Relaxed structures from a DFT study of these cases:
- an inhibitor layer of benzaldehyde (bound by benzaldehyde → benzaldehyde*) on bare TiN(100)
- a full inhibitor layer of benzaldehyde (bound by benzaldehyde → benzaldehyde*) on bare TiN(100)

They can include metastable forms and reference structures, such as a clean host or a free molecule. Learned potentials proposed many of the starting structures, and made any amorphous part.

A slab (C56H48N80O8Ti80), relaxed in r2SCAN+rVV10 with the first 80 atoms held:
272
Lattice="13.3585 0 0 0 13.3585 0 0 0 27.5" pbc="T T F"
N 0 0 6
N 6.679 0 6
Ti 4.676 0.668 6
Ti 11.355 0.668 6
N 2.672 1.336 6
N 9.351 1.336 6
Ti 0.668 2.004 6
Ti 7.347 2.004 6
N 5.343 2.672 6
N 12.023 2.672 6
Ti 3.34 3.34 6
Ti 10.019 3.34 6
N 1.336 4.008 6
N 8.015 4.008 6
Ti 6.011 4.676 6
Ti 12.691 4.676 6
N 4.008 5.343 6
N 10.687 5.343 6
Ti 2.004 6.011 6
Ti 8.683 6.011 6
N 0 6.679 6
N 6.679 6.679 6
Ti 4.676 7.347 6
Ti 11.355 7.347 6
N 2.672 8.015 6
N 9.351 8.015 6
Ti 0.668 8.683 6
Ti 7.347 8.683 6
N 5.343 9.351 6
N 12.023 9.351 6
Ti 3.34 10.019 6
Ti 10.019 10.019 6
N 1.336 10.687 6
N 8.015 10.687 6
Ti 6.011 11.355 6
Ti 12.691 11.355 6
N 4.008 12.023 6
N 10.687 12.023 6
Ti 2.004 12.691 6
Ti 8.683 12.691 6
Ti 0 0 8.112
Ti 6.679 0 8.112
N 4.676 0.668 8.112
N 11.355 0.668 8.112
Ti 2.672 1.336 8.112
Ti 9.351 1.336 8.112
N 0.668 2.004 8.112
N 7.347 2.004 8.112
Ti 5.343 2.672 8.112
Ti 12.023 2.672 8.112
N 3.34 3.34 8.112
N 10.019 3.34 8.112
Ti 1.336 4.008 8.112
Ti 8.015 4.008 8.112
N 6.011 4.676 8.112
N 12.691 4.676 8.112
Ti 4.008 5.343 8.112
Ti 10.687 5.343 8.112
N 2.004 6.011 8.112
N 8.683 6.011 8.112
Ti 0 6.679 8.112
Ti 6.679 6.679 8.112
N 4.676 7.347 8.112
N 11.355 7.347 8.112
Ti 2.672 8.015 8.112
Ti 9.351 8.015 8.112
N 0.668 8.683 8.112
N 7.347 8.683 8.112
Ti 5.343 9.351 8.112
Ti 12.023 9.351 8.112
N 3.34 10.019 8.112
N 10.019 10.019 8.112
Ti 1.336 10.687 8.112
Ti 8.015 10.687 8.112
N 6.011 11.355 8.112
N 12.691 11.355 8.112
Ti 4.008 12.023 8.112
Ti 10.687 12.023 8.112
N 2.004 12.691 8.112
N 8.683 12.691 8.112
N 6.681 0.002 10.242
Ti 4.689 0.686 10.228
Ti 11.387 0.682 10.22
N 2.669 1.331 10.238
N 9.353 1.339 10.246
Ti 0.646 1.987 10.222
Ti 7.335 2.037 10.237
N 5.345 2.669 10.248
N 12.017 2.673 10.248
Ti 3.368 3.339 10.217
Ti 10.027 3.369 10.234
N 1.334 4.002 10.24
Ti 6.023 4.643 10.228
Ti 12.658 4.661 10.222
N 4.013 5.346 10.234
Ti 1.997 6.018 10.226
Ti 8.697 6 10.243
N 6.685 6.679 10.247
N 13.349 6.684 10.236
Ti 11.319 7.324 10.22
Ti 4.677 7.351 10.23
N 2.671 8.016 10.238
Ti 0.679 8.707 10.216
Ti 7.388 8.694 10.221
N 5.343 9.349 10.246
N 12.015 9.35 10.244
Ti 3.305 10.024 10.213
Ti 9.987 10.004 10.226
N 8.016 10.686 10.246
Ti 6.036 11.333 10.226
Ti 12.72 11.371 10.206
N 4.009 12.025 10.243
N 10.69 12.022 10.244
Ti 1.967 12.672 10.213
Ti 8.671 12.67 10.22
N -0.001 0.001 10.268
N 8.02 4.01 10.27
N 10.685 5.342 10.282
N 9.349 8.009 10.27
N 1.332 10.686 10.271
Ti 2.671 1.341 12.217
Ti 9.341 1.332 12.22
Ti 1.35 4.01 12.217
Ti 3.995 5.354 12.219
Ti 0.021 6.675 12.224
Ti 6.668 6.686 12.234
Ti 2.67 8.02 12.235
Ti 5.34 9.348 12.229
Ti 12.021 9.354 12.216
Ti 4.013 12.022 12.223
Ti 10.682 12.032 12.22
Ti 6.678 13.353 12.232
N 11.346 0.65 12.335
N 0.696 2.012 12.341
N 10.014 3.332 12.313
N 5.995 4.696 12.317
N 12.715 4.677 12.31
N 8.673 6.03 12.303
N 11.37 7.363 12.291
N 3.349 10.018 12.346
N 10.046 10.028 12.334
N 12.665 11.336 12.302
N 2.024 12.699 12.286
N 8.697 12.706 12.349
N 4.666 0.64 12.359
N 7.356 1.974 12.356
Ti 5.341 2.658 12.391
Ti 12.048 2.66 12.374
N 3.327 3.344 12.356
N 2.003 6.009 12.385
N 4.67 7.348 12.394
N 0.663 8.683 12.369
N 7.332 8.672 12.358
Ti 8.021 10.69 12.389
N 5.989 11.353 12.354
Ti 8.016 4 12.467
Ti 1.325 10.679 12.54
Ti 0.002 13.342 12.525
Ti 10.696 5.356 12.574
Ti 9.335 8.006 12.555
H 13.23 5.612 14.321
O 0.173 13.236 14.349
O 5.286 2.603 14.388
O 11.914 2.622 14.41
O 8.019 4.101 14.381
O 10.802 5.533 14.387
O 9.495 7.962 14.402
O 7.979 10.786 14.392
O 1.391 10.894 14.391
H 5.934 5.642 14.498
H 3 12.128 14.649
H 10.332 1.368 14.659
H 11.516 8.228 14.656
H 1.947 0.66 15
C 11.038 2.084 15.122
H 3.839 3.866 15.08
H 6.455 9.632 15.105
H 2.185 5.753 15.214
C 10.625 7.848 15.193
C 2.053 11.829 15.155
C 4.608 3.117 15.32
C 0.051 5.95 15.338
C 7.249 10.365 15.324
C 1.213 13.225 15.257
C 10.926 6.328 15.512
C 8.046 4.392 15.617
C 6.057 5.874 15.552
H 4.389 7.219 15.646
C 1.339 5.959 15.863
C 12.302 6.232 16.132
H 8.849 3.966 16.221
H 10.171 6.015 16.249
C 5.182 6.728 16.204
H 6.244 1.215 16.272
C 7.111 5.247 16.256
H 1.341 9.46 16.326
H 12.416 9.571 16.266
H 9.149 12 16.288
C 10.839 2.346 16.514
C 10.532 8.573 16.507
C 2.447 11.286 16.506
H 12.427 12.143 16.521
C 0.689 0.183 16.634
H 9.047 1.146 16.595
C 4.786 2.747 16.686
H 12.57 3.601 16.746
C 7.407 10.793 16.679
C 11.597 9.353 16.947
H 2.181 1.671 17.03
C 5.683 1.721 17.05
H 8.636 7.714 17.033
C 1.962 10.068 16.974
C 8.455 11.661 17.049
H 3.699 12.977 16.963
C 12.936 12.873 17.141
C 9.709 1.801 17.153
C 11.69 3.202 17.234
C 1.532 6.227 17.213
C 3.284 12.043 17.328
C 1.323 1.138 17.424
H 3.357 4.187 17.411
C 9.481 8.297 17.382
H 5.704 9.675 17.378
C 12.505 6.475 17.491
C 7.225 5.487 17.645
H 2.534 6.254 17.627
C 5.305 6.95 17.575
C 4.052 3.403 17.693
C 6.522 10.327 17.665
C 0.427 6.464 18.025
H 11.654 6.672 18.133
H 4.614 7.614 18.082
H 8.026 5.004 18.197
C 6.332 6.319 18.289
C 2.268 9.643 18.264
C 11.657 9.789 18.266
C 5.81 1.353 18.376
C 8.607 12.034 18.368
C 12.491 13.138 18.43
C 9.415 2.139 18.461
C 11.393 3.524 18.545
H 6.469 0.533 18.642
H 1.869 8.7 18.62
H 12.514 10.36 18.601
C 3.57 11.63 18.619
H 9.418 12.694 18.648
C 0.882 1.4 18.713
C 9.535 8.736 18.697
H 11.631 12.605 18.819
H 8.525 1.744 18.933
C 4.21 3.047 19.018
C 6.69 10.701 18.986
H 12.052 4.184 19.094
H 0.563 6.654 19.085
C 10.632 9.466 19.147
C 3.055 10.428 19.096
C 13.145 0.714 19.223
C 10.252 3.007 19.16
H 4.2 12.247 19.247
H 1.392 2.144 19.314
C 7.731 11.554 19.345
C 5.083 2.015 19.367
H 6.426 6.489 19.356
H 8.718 8.508 19.371
H 6.004 10.331 19.738
H 3.65 3.566 19.787
H 3.272 10.104 20.109
H 12.79 0.92 20.226
H 10.019 3.278 20.183
H 10.678 9.795 20.179
H 5.191 1.723 20.405
H 7.867 11.839 20.382

A slab (C56H48N80O8Ti80, net moment 2.3 μB), relaxed in r2SCAN+rVV10 with the first 80 atoms held:
272
Lattice="13.3585 0 0 0 13.3585 0 0 0 27.5" pbc="T T F"
N 0 0 6
N 6.679 0 6
Ti 4.676 0.668 6
Ti 11.355 0.668 6
N 2.672 1.336 6
N 9.351 1.336 6
Ti 0.668 2.004 6
Ti 7.347 2.004 6
N 5.343 2.672 6
N 12.023 2.672 6
Ti 3.34 3.34 6
Ti 10.019 3.34 6
N 1.336 4.008 6
N 8.015 4.008 6
Ti 6.011 4.676 6
Ti 12.691 4.676 6
N 4.008 5.343 6
N 10.687 5.343 6
Ti 2.004 6.011 6
Ti 8.683 6.011 6
N 0 6.679 6
N 6.679 6.679 6
Ti 4.676 7.347 6
Ti 11.355 7.347 6
N 2.672 8.015 6
N 9.351 8.015 6
Ti 0.668 8.683 6
Ti 7.347 8.683 6
N 5.343 9.351 6
N 12.023 9.351 6
Ti 3.34 10.019 6
Ti 10.019 10.019 6
N 1.336 10.687 6
N 8.015 10.687 6
Ti 6.011 11.355 6
Ti 12.691 11.355 6
N 4.008 12.023 6
N 10.687 12.023 6
Ti 2.004 12.691 6
Ti 8.683 12.691 6
Ti 0 0 8.112
Ti 6.679 0 8.112
N 4.676 0.668 8.112
N 11.355 0.668 8.112
Ti 2.672 1.336 8.112
Ti 9.351 1.336 8.112
N 0.668 2.004 8.112
N 7.347 2.004 8.112
Ti 5.343 2.672 8.112
Ti 12.023 2.672 8.112
N 3.34 3.34 8.112
N 10.019 3.34 8.112
Ti 1.336 4.008 8.112
Ti 8.015 4.008 8.112
N 6.011 4.676 8.112
N 12.691 4.676 8.112
Ti 4.008 5.343 8.112
Ti 10.687 5.343 8.112
N 2.004 6.011 8.112
N 8.683 6.011 8.112
Ti 0 6.679 8.112
Ti 6.679 6.679 8.112
N 4.676 7.347 8.112
N 11.355 7.347 8.112
Ti 2.672 8.015 8.112
Ti 9.351 8.015 8.112
N 0.668 8.683 8.112
N 7.347 8.683 8.112
Ti 5.343 9.351 8.112
Ti 12.023 9.351 8.112
N 3.34 10.019 8.112
N 10.019 10.019 8.112
Ti 1.336 10.687 8.112
Ti 8.015 10.687 8.112
N 6.011 11.355 8.112
N 12.691 11.355 8.112
Ti 4.008 12.023 8.112
Ti 10.687 12.023 8.112
N 2.004 12.691 8.112
N 8.683 12.691 8.112
N 6.682 0.002 10.241
Ti 4.689 0.685 10.221
Ti 11.388 0.683 10.217
N 2.669 1.331 10.238
N 9.352 1.338 10.247
Ti 0.646 1.988 10.223
Ti 7.333 2.035 10.226
Ti 3.37 3.339 10.217
Ti 10.023 3.369 10.235
N 1.335 4.001 10.242
Ti 6.026 4.644 10.222
Ti 12.658 4.66 10.218
N 4.014 5.346 10.234
Ti 1.997 6.017 10.226
Ti 8.698 6.003 10.237
N 6.684 6.68 10.246
N 13.349 6.684 10.237
Ti 11.318 7.324 10.219
Ti 4.675 7.351 10.23
N 2.671 8.016 10.237
Ti 0.68 8.706 10.217
Ti 7.389 8.696 10.221
N 5.343 9.349 10.245
N 12.015 9.35 10.244
Ti 3.305 10.023 10.213
Ti 9.987 10.003 10.222
Ti 6.037 11.334 10.223
Ti 12.72 11.372 10.207
N 4.008 12.025 10.243
N 10.691 12.021 10.243
Ti 1.967 12.672 10.213
Ti 8.672 12.669 10.222
N -0.001 0.001 10.268
N 5.345 2.669 10.255
N 12.015 2.673 10.252
N 8.02 4.011 10.275
N 10.685 5.343 10.28
N 9.349 8.009 10.271
N 1.332 10.686 10.269
N 8.016 10.686 10.252
Ti 2.675 1.342 12.216
Ti 9.339 1.334 12.218
Ti 1.348 4.01 12.218
Ti 3.994 5.352 12.219
Ti 0.022 6.675 12.225
Ti 6.667 6.689 12.232
Ti 2.67 8.02 12.235
Ti 5.34 9.349 12.228
Ti 12.024 9.353 12.215
Ti 4.009 12.019 12.221
Ti 10.682 12.029 12.218
Ti 6.675 13.349 12.229
N 4.668 0.639 12.348
N 11.347 0.648 12.327
N 0.696 2.01 12.342
N 7.357 1.977 12.343
N 10.009 3.334 12.315
N 5.995 4.696 12.309
N 12.714 4.674 12.308
N 8.671 6.025 12.299
N 11.371 7.364 12.289
N 3.35 10.018 12.347
N 10.044 10.027 12.332
N 12.664 11.336 12.302
N 2.025 12.7 12.287
Ti 5.343 2.662 12.422
Ti 12.049 2.662 12.389
N 3.327 3.345 12.352
N 2.003 6.009 12.384
N 4.671 7.348 12.392
N 0.662 8.683 12.369
N 7.332 8.671 12.357
Ti 8.021 10.689 12.413
N 5.989 11.354 12.352
N 8.697 12.709 12.35
Ti 8.015 4.009 12.507
Ti 1.326 10.681 12.543
Ti 0 13.342 12.528
Ti 10.697 5.353 12.569
Ti 9.339 8.007 12.561
H 13.227 5.582 14.324
O 0.172 13.232 14.349
O 5.283 2.6 14.373
O 11.889 2.608 14.404
O 7.992 4.114 14.392
O 10.804 5.531 14.376
H 5.96 5.725 14.444
O 9.506 7.955 14.4
O 7.974 10.781 14.39
O 1.392 10.897 14.387
H 10.35 1.291 14.634
H 11.524 8.221 14.674
H 3.009 12.111 14.684
H 1.956 0.654 14.97
C 11.011 2.043 15.105
H 6.355 9.752 15.1
H 3.929 3.905 15.181
H 2.178 5.673 15.234
C 10.629 7.836 15.202
C 2.047 11.826 15.168
C 0.047 5.908 15.346
C 7.203 10.416 15.327
C 1.22 13.229 15.25
C 4.65 3.097 15.361
C 6.061 5.971 15.497
C 10.924 6.314 15.51
H 4.421 7.351 15.523
C 7.985 4.406 15.64
C 1.331 5.888 15.879
H 6.174 1.031 16.141
C 12.297 6.201 16.136
C 5.18 6.843 16.113
C 7.062 5.304 16.24
H 10.164 5.994 16.238
H 8.737 3.933 16.271
H 1.335 9.43 16.28
H 12.407 9.553 16.305
H 9.214 11.91 16.302
H 9.019 1.049 16.547
C 10.775 2.306 16.489
C 10.523 8.551 16.52
C 2.401 11.272 16.526
C 0.71 0.22 16.624
H 12.521 12.092 16.613
C 4.849 2.64 16.694
H 12.464 3.611 16.75
C 7.394 10.82 16.682
H 2.134 1.797 16.917
C 5.679 1.532 16.966
H 8.621 7.688 17.021
C 11.584 9.327 16.977
C 1.923 10.038 16.958
C 9.656 1.722 17.113
C 8.501 11.61 17.061
H 3.609 12.976 17.053
C 11.59 3.184 17.225
C 1.521 6.138 17.232
C 13.008 12.873 17.188
C 1.314 1.238 17.356
C 9.465 8.264 17.384
H 5.616 9.823 17.381
C 3.197 12.029 17.387
C 12.497 6.432 17.497
C 5.254 7.063 17.489
H 3.575 4.145 17.562
C 7.124 5.54 17.632
H 2.521 6.141 17.652
C 6.481 10.408 17.67
C 4.208 3.289 17.768
C 0.416 6.39 18.039
H 4.558 7.742 17.969
H 11.647 6.642 18.136
H 7.882 5.027 18.216
C 6.231 6.401 18.24
C 5.832 1.08 18.263
C 2.191 9.598 18.251
C 11.633 9.748 18.301
C 9.34 2.037 18.421
C 8.684 11.953 18.385
H 6.445 0.207 18.455
C 11.269 3.487 18.534
C 12.587 13.163 18.479
C 0.897 1.526 18.649
H 1.797 8.643 18.578
H 12.488 10.317 18.649
C 9.511 8.684 18.705
C 3.447 11.6 18.68
H 9.54 12.554 18.666
H 8.459 1.607 18.881
H 11.769 12.601 18.915
C 6.682 10.75 18.995
C 4.385 2.842 19.063
C 10.143 2.926 19.136
H 11.905 4.161 19.096
H 0.549 6.568 19.101
C 2.936 10.383 19.122
C 13.216 0.801 19.218
H 1.384 2.318 19.206
C 10.606 9.407 19.172
C 5.192 1.731 19.319
H 6.288 6.563 19.311
H 4.046 12.218 19.337
H 8.689 8.448 19.37
C 7.784 11.522 19.361
H 5.973 10.421 19.746
H 3.893 3.354 19.882
H 3.12 10.048 20.137
H 12.882 1.023 20.225
H 9.893 3.176 20.161
H 10.645 9.722 20.209
H 5.319 1.373 20.335
H 7.944 11.786 20.4

A slab (C56H48N80O8Ti80), relaxed in r2SCAN+rVV10 with the first 80 atoms held:
272
Lattice="13.3585 0 0 0 13.3585 0 0 0 27.5" pbc="T T F"
N 0 0 6
N 6.679 0 6
Ti 4.676 0.668 6
Ti 11.355 0.668 6
N 2.672 1.336 6
N 9.351 1.336 6
Ti 0.668 2.004 6
Ti 7.347 2.004 6
N 5.343 2.672 6
N 12.023 2.672 6
Ti 3.34 3.34 6
Ti 10.019 3.34 6
N 1.336 4.008 6
N 8.015 4.008 6
Ti 6.011 4.676 6
Ti 12.691 4.676 6
N 4.008 5.343 6
N 10.687 5.343 6
Ti 2.004 6.011 6
Ti 8.683 6.011 6
N 0 6.679 6
N 6.679 6.679 6
Ti 4.676 7.347 6
Ti 11.355 7.347 6
N 2.672 8.015 6
N 9.351 8.015 6
Ti 0.668 8.683 6
Ti 7.347 8.683 6
N 5.343 9.351 6
N 12.023 9.351 6
Ti 3.34 10.019 6
Ti 10.019 10.019 6
N 1.336 10.687 6
N 8.015 10.687 6
Ti 6.011 11.355 6
Ti 12.691 11.355 6
N 4.008 12.023 6
N 10.687 12.023 6
Ti 2.004 12.691 6
Ti 8.683 12.691 6
Ti 0 0 8.112
Ti 6.679 0 8.112
N 4.676 0.668 8.112
N 11.355 0.668 8.112
Ti 2.672 1.336 8.112
Ti 9.351 1.336 8.112
N 0.668 2.004 8.112
N 7.347 2.004 8.112
Ti 5.343 2.672 8.112
Ti 12.023 2.672 8.112
N 3.34 3.34 8.112
N 10.019 3.34 8.112
Ti 1.336 4.008 8.112
Ti 8.015 4.008 8.112
N 6.011 4.676 8.112
N 12.691 4.676 8.112
Ti 4.008 5.343 8.112
Ti 10.687 5.343 8.112
N 2.004 6.011 8.112
N 8.683 6.011 8.112
Ti 0 6.679 8.112
Ti 6.679 6.679 8.112
N 4.676 7.347 8.112
N 11.355 7.347 8.112
Ti 2.672 8.015 8.112
Ti 9.351 8.015 8.112
N 0.668 8.683 8.112
N 7.347 8.683 8.112
Ti 5.343 9.351 8.112
Ti 12.023 9.351 8.112
N 3.34 10.019 8.112
N 10.019 10.019 8.112
Ti 1.336 10.687 8.112
Ti 8.015 10.687 8.112
N 6.011 11.355 8.112
N 12.691 11.355 8.112
Ti 4.008 12.023 8.112
Ti 10.687 12.023 8.112
N 2.004 12.691 8.112
N 8.683 12.691 8.112
N 6.682 0.002 10.24
Ti 4.687 0.688 10.21
Ti 11.388 0.689 10.23
N 2.67 1.333 10.238
N 9.351 1.339 10.24
Ti 0.648 1.991 10.236
Ti 7.336 2.041 10.21
Ti 3.369 3.336 10.212
Ti 10.011 3.374 10.235
N 1.334 4.002 10.243
Ti 6.028 4.637 10.216
Ti 12.655 4.655 10.221
N 4.016 5.342 10.238
Ti 2.001 6.014 10.22
Ti 8.698 5.999 10.23
N 6.684 6.679 10.249
N 13.348 6.681 10.238
Ti 4.674 7.348 10.229
Ti 11.314 7.329 10.217
N 2.672 8.013 10.236
Ti 0.682 8.702 10.219
Ti 7.395 8.697 10.225
N 5.346 9.345 10.244
N 12.019 9.352 10.242
Ti 3.31 10.021 10.224
Ti 9.99 10.004 10.223
N 8.017 10.686 10.247
Ti 6.034 11.332 10.222
Ti 12.719 11.374 10.235
N 4.008 12.026 10.246
N 10.693 12.024 10.247
Ti 1.972 12.68 10.227
Ti 8.675 12.665 10.225
N 0.001 0.004 10.253
N 5.345 2.667 10.265
N 12.013 2.674 10.254
N 8.017 4.014 10.272
N 10.685 5.344 10.277
N 9.35 8.008 10.275
N 1.334 10.689 10.254
Ti 2.682 1.341 12.223
Ti 9.342 1.336 12.212
Ti 1.342 4.011 12.219
Ti 3.997 5.343 12.224
Ti 0.013 6.673 12.216
Ti 6.672 6.693 12.226
Ti 2.679 8.008 12.236
Ti 5.335 9.348 12.228
Ti 12.027 9.364 12.216
Ti 4.001 12.021 12.224
Ti 10.688 12.035 12.23
Ti 6.675 13.344 12.219
N 4.679 0.649 12.34
N 11.329 0.66 12.328
N 7.366 1.984 12.297
N 9.993 3.344 12.314
N 5.985 4.689 12.306
N 12.712 4.678 12.318
N 8.664 6.013 12.305
N 11.372 7.361 12.283
N 0.66 8.669 12.35
N 3.363 10.007 12.341
N 10.041 10.03 12.33
N 5.994 11.357 12.347
N 2.027 12.704 12.344
N 0.69 2.021 12.358
Ti 12.039 2.667 12.38
N 3.332 3.344 12.351
N 2.003 6.007 12.39
N 4.678 7.343 12.391
N 7.337 8.667 12.363
Ti 1.346 10.689 12.412
Ti 8.025 10.682 12.392
N 12.667 11.347 12.359
N 8.694 12.715 12.356
Ti 0.01 13.345 12.398
Ti 5.349 2.644 12.502
Ti 7.986 4.023 12.599
Ti 10.686 5.344 12.56
Ti 9.358 8.01 12.573
O 0.021 0.029 14.416
O 5.449 2.589 14.351
O 11.797 2.606 14.427
O 7.762 4.09 14.397
O 10.768 5.485 14.366
O 9.6 7.971 14.399
O 1.528 10.582 14.399
O 7.942 10.808 14.398
H 10.08 1.509 14.478
H 13.148 5.234 14.526
H 11.642 8.029 14.629
H 6.026 6.391 14.8
H 1.801 8.586 14.77
H 1.431 1.415 14.909
H 6.049 10.271 14.931
C 10.817 2.121 15.035
H 4.955 4.427 15.088
C 10.724 7.765 15.189
C 1.847 9.617 15.159
C 7.024 10.677 15.25
C 0.659 0.71 15.257
C 5.54 3.527 15.351
C 10.853 6.237 15.524
C 7.041 3.987 15.578
C 13.253 5.463 15.582
H 1.924 4.754 15.708
C 6.346 6.393 15.841
H 5.519 0.955 16.135
H 8.685 1.146 16.223
H 7.512 3.211 16.194
H 9.996 5.989 16.171
H 5.497 8.323 16.224
H 12.714 9.291 16.227
C 1.074 5.158 16.254
C 12.143 5.953 16.268
C 10.521 2.261 16.426
C 6.981 5.269 16.371
H 9.19 11.748 16.427
C 10.713 8.547 16.47
C 2.202 9.789 16.53
H 2.019 11.935 16.512
H 12.24 12.501 16.546
C 6.028 7.477 16.644
C 7.158 11.06 16.619
C 0.414 0.655 16.665
C 5.027 2.972 16.661
C 5.145 1.606 16.917
C 9.329 1.688 16.91
H 12.287 3.376 16.948
H 2.465 7.675 16.879
C 11.858 9.216 16.893
H 8.722 7.952 16.986
H 1.921 2.138 17.115
H 5.142 10.46 17.14
C 2.224 11.069 17.126
C 8.356 11.619 17.108
C 12.794 13.157 17.209
C 11.362 2.955 17.315
C 9.62 8.451 17.329
C 2.482 8.661 17.328
C 1.155 1.487 17.526
H 4.412 4.869 17.46
C 6.078 10.872 17.507
C 1.157 5.342 17.629
C 12.242 6.149 17.646
C 4.513 3.805 17.653
C 7.358 5.285 17.711
C 6.357 7.46 17.997
H 7.856 4.418 18.13
C 4.785 1.088 18.155
C 8.971 1.831 18.238
H 2.066 5.084 18.159
H 11.387 6.522 18.198
C 11.939 9.732 18.181
H 4.88 0.025 18.335
C 0.06 5.849 18.319
C 8.465 11.965 18.439
C 7.044 6.372 18.521
H 12.851 10.222 18.505
C 2.483 11.202 18.477
H 8.038 1.408 18.591
C 11.003 3.076 18.643
H 6.093 8.302 18.626
C 9.697 8.965 18.614
C 12.554 13.16 18.569
C 2.749 8.808 18.676
C 6.208 11.208 18.841
H 9.39 12.394 18.804
C 0.898 1.486 18.884
C 4.168 3.289 18.897
H 2.472 12.189 18.924
C 10.862 9.591 19.049
H 11.802 12.498 18.981
C 9.809 2.524 19.11
C 4.314 1.931 19.154
H 11.659 3.606 19.323
H 2.953 7.932 19.279
H 8.843 8.882 19.278
C 2.738 10.076 19.263
C 7.399 11.76 19.315
C 13.275 0.648 19.411
H 0.118 6.004 19.391
H 1.463 2.143 19.534
H 5.371 11.05 19.512
H 7.327 6.36 19.568
H 3.789 3.951 19.668
H 4.046 1.527 20.123
H 10.924 9.978 20.061
H 9.532 2.636 20.152
H 2.922 10.183 20.325
H 7.494 12.03 20.361
H 13.07 0.656 20.475
